When strontium dihydride [No. 194] is calculated with r2SCAN meta-GGA, the average volume of strontium atoms by Bader partitioning is 18.5 Å3 and the average volume of hydrogen atoms by Bader partitioning is 11.6 Å3.
We ran r2SCAN meta-GGA on Sc3Pt2CuIn3 [No. 189] and found that its average volume of scandium atoms by Bader partitioning is 11.2 Å3, its average volume of platinum atoms by Bader partitioning is 27.1 Å3, its average volume of copper atoms by Bader partitioning is 16.9 Å3 and its average volume of indium atoms by Bader partitioning is 21.6 Å3.
When ZrVCl6 [No. 163] is calculated with r²SCAN+U+rVV10, the average volume of zirconium atoms by Bader partitioning is 11.6 Å3, the average volume of vanadium atoms by Bader partitioning is 11.1 Å3 and the average volume of chlorine atoms by Bader partitioning is 29.0 Å3.
When Hf4FeSi [No. 124] is calculated with r2SCAN meta-GGA, the average volume of hafnium atoms by Bader partitioning is 17.8 Å3, the average volume of iron atoms by Bader partitioning is 18.7 Å3 and the average volume of silicon atoms by Bader partitioning is 20.8 Å3.
We ran r2SCAN meta-GGA on Y2O2(O2) [C2/m] and found that its average volume of yttrium atoms by Bader partitioning is 12.3 Å3 and its average volume of oxygen atoms by Bader partitioning is 13.1 Å3.
We ran r²SCAN+rVV10 on C4H4Br2O4 [P21/c] and found that its average volume of carbon atoms by Bader partitioning is 5.9 Å3, its average volume of hydrogen atoms by Bader partitioning is 3.5 Å3, its average volume of oxygen atoms by Bader partitioning is 15.8 Å3 and its average volume of bromine atoms by Bader partitioning is 36.4 Å3.
When CaZn9In2 [No. 166] is calculated with r2SCAN meta-GGA, the average volume of calcium atoms by Bader partitioning is 14.0 Å3, the average volume of zinc atoms by Bader partitioning is 16.4 Å3 and the average volume of indium atoms by Bader partitioning is 22.7 Å3.
We ran r2SCAN meta-GGA on Rh5Pt4Zn [No. 47] and found that its average volume of rhodium atoms by Bader partitioning is 13.9 Å3, its average volume of platinum atoms by Bader partitioning is 15.7 Å3 and its average volume of zinc atoms by Bader partitioning is 10.6 Å3.
We ran r²SCAN+U+rVV10 on NaMn3I8 [No. 166] and found that its average volume of sodium atoms by Bader partitioning is 8.9 Å3, its average volume of manganese atoms by Bader partitioning is 13.5 Å3 and its average volume of iodine atoms by Bader partitioning is 44.7 Å3.
We ran r²SCAN+U on NaAlVCl6 [No. 163] and found that its average volume of sodium atoms by Bader partitioning is 9.6 Å3, its average volume of aluminum atoms by Bader partitioning is 4.2 Å3, its average volume of vanadium atoms by Bader partitioning is 11.4 Å3 and its average volume of chlorine atoms by Bader partitioning is 29.9 Å3.
When Tl5LaBr8 [No. 82] is calculated with r²SCAN+rVV10, the average volume of thallium atoms by Bader partitioning is 30.7 Å3, the average volume of lanthanum atoms by Bader partitioning is 21.4 Å3 and the average volume of bromine atoms by Bader partitioning is 34.5 Å3.
When SrBe2N2 [No. 140] is calculated with r2SCAN meta-GGA, the average volume of strontium atoms by Bader partitioning is 16.8 Å3, the average volume of beryllium atoms by Bader partitioning is 1.7 Å3 and the average volume of nitrogen atoms by Bader partitioning is 19.5 Å3.
We ran r2SCAN meta-GGA on Am2Ti2O5S2 [I4/mmm] and found that its average volume of americium atoms by Bader partitioning is 17.0 Å3, its average volume of titanium atoms by Bader partitioning is 7.4 Å3, its average volume of oxygen atoms by Bader partitioning is 14.4 Å3 and its average volume of sulfur atoms by Bader partitioning is 22.6 Å3.
We ran r²SCAN+rVV10 on Rb4NaAt5 [R-3m] and found that its average volume of rubidium atoms by Bader partitioning is 31.0 Å3, its average volume of sodium atoms by Bader partitioning is 11.5 Å3 and its average volume of astatine atoms by Bader partitioning is 69.2 Å3.
When La3Pd2Ga3 [P-62m] is calculated with r2SCAN meta-GGA, the average volume of lanthanum atoms by Bader partitioning is 22.6 Å3, the average volume of palladium atoms by Bader partitioning is 24.0 Å3 and the average volume of gallium atoms by Bader partitioning is 25.1 Å3.
When RbMn2Ti2O7 [Imm2] is calculated with r²SCAN+U, the average volume of rubidium atoms by Bader partitioning is 22.9 Å3, the average volume of manganese atoms by Bader partitioning is 9.2 Å3, the average volume of titanium atoms by Bader partitioning is 7.7 Å3 and the average volume of oxygen atoms by Bader partitioning is 14.4 Å3.
We ran r2SCAN meta-GGA on hexagonal iron monogermanide and found that its average volume of iron atoms by Bader partitioning is 11.3 Å3 and its average volume of germanium atoms by Bader partitioning is 18.1 Å3.
We ran r2SCAN meta-GGA on TlPdPuS3 [No. 63] and found that its average volume of thallium atoms by Bader partitioning is 28.4 Å3, its average volume of palladium atoms by Bader partitioning is 18.1 Å3, its average volume of plutonium atoms by Bader partitioning is 18.4 Å3 and its average volume of sulfur atoms by Bader partitioning is 25.2 Å3.
We ran r2SCAN meta-GGA on V12NiPt3 [No. 47] and found that its average volume of vanadium atoms by Bader partitioning is 11.0 Å3, its average volume of nickel atoms by Bader partitioning is 16.4 Å3 and its average volume of platinum atoms by Bader partitioning is 22.3 Å3.
When SrCu5In [No. 119] is calculated with r2SCAN meta-GGA, the average volume of strontium atoms by Bader partitioning is 16.8 Å3, the average volume of copper atoms by Bader partitioning is 15.8 Å3 and the average volume of indium atoms by Bader partitioning is 18.8 Å3.
When Ba2AgAu2 [No. 12] is calculated with r2SCAN meta-GGA, the average volume of barium atoms by Bader partitioning is 29.2 Å3, the average volume of silver atoms by Bader partitioning is 27.2 Å3 and the average volume of gold atoms by Bader partitioning is 34.9 Å3.
When TlIF4 [No. 15] is calculated with r2SCAN meta-GGA, the average volume of thallium atoms by Bader partitioning is 29.8 Å3, the average volume of iodine atoms by Bader partitioning is 26.9 Å3 and the average volume of fluorine atoms by Bader partitioning is 17.2 Å3.
When ScPd2Al4 [No. 62] is calculated with r2SCAN meta-GGA, the average volume of scandium atoms by Bader partitioning is 11.9 Å3, the average volume of palladium atoms by Bader partitioning is 31.4 Å3 and the average volume of aluminum atoms by Bader partitioning is 10.3 Å3.
When HfTaN [No. 129] is calculated with r2SCAN meta-GGA, the average volume of hafnium atoms by Bader partitioning is 12.2 Å3, the average volume of tantalum atoms by Bader partitioning is 17.8 Å3 and the average volume of nitrogen atoms by Bader partitioning is 12.2 Å3.
We ran r2SCAN meta-GGA on TaNb15 [No. 65] and found that its average volume of tantalum atoms by Bader partitioning is 19.4 Å3 and its average volume of niobium atoms by Bader partitioning is 17.9 Å3.
When Ra2AmOsO6 [No. 225] is calculated with r2SCAN meta-GGA, the average volume of radium atoms by Bader partitioning is 25.4 Å3, the average volume of americium atoms by Bader partitioning is 16.3 Å3, the average volume of osmium atoms by Bader partitioning is 10.9 Å3 and the average volume of oxygen atoms by Bader partitioning is 13.1 Å3.
We ran r2SCAN meta-GGA on Ag8Au4Bi [Pmm2] and found that its average volume of silver atoms by Bader partitioning is 17.2 Å3, its average volume of gold atoms by Bader partitioning is 20.3 Å3 and its average volume of bismuth atoms by Bader partitioning is 29.4 Å3.
When Rb2LiLa(BO3)2 [P21/c] is calculated with r2SCAN meta-GGA, the average volume of rubidium atoms by Bader partitioning is 25.3 Å3, the average volume of lithium atoms by Bader partitioning is 2.9 Å3, the average volume of lanthanum atoms by Bader partitioning is 18.5 Å3, the average volume of boron atoms by Bader partitioning is 1.7 Å3 and the average volume of oxygen atoms by Bader partitioning is 17.4 Å3.
When NaTlMnCl5 [No. 15] is calculated with r²SCAN+U+rVV10, the average volume of sodium atoms by Bader partitioning is 9.5 Å3, the average volume of thallium atoms by Bader partitioning is 32.1 Å3, the average volume of manganese atoms by Bader partitioning is 12.7 Å3 and the average volume of chlorine atoms by Bader partitioning is 33.0 Å3.
When RbAgHgCl5 [No. 15] is calculated with r²SCAN+rVV10, the average volume of rubidium atoms by Bader partitioning is 29.1 Å3, the average volume of silver atoms by Bader partitioning is 17.0 Å3, the average volume of mercury atoms by Bader partitioning is 22.8 Å3 and the average volume of chlorine atoms by Bader partitioning is 30.7 Å3.
When C6H15Cu6NS5 [No. 2] is calculated with r²SCAN+rVV10, the average volume of nitrogen atoms by Bader partitioning is 20.7 Å3, the average volume of hydrogen atoms by Bader partitioning is 6.2 Å3, the average volume of copper atoms by Bader partitioning is 14.6 Å3, the average volume of carbon atoms by Bader partitioning is 11.0 Å3 and the average volume of sulfur atoms by Bader partitioning is 21.1 Å3.
We ran r²SCAN+rVV10 on BaSrMnTe3 [No. 63] and found that its average volume of barium atoms by Bader partitioning is 29.7 Å3, its average volume of strontium atoms by Bader partitioning is 19.9 Å3, its average volume of manganese atoms by Bader partitioning is 16.7 Å3 and its average volume of tellurium atoms by Bader partitioning is 49.0 Å3.